Calculated properties

When monoclinic In2GaAsSb2 (space group Cm) is calculated with PBEsol, the ΔE_f is 0.00 eV/atom.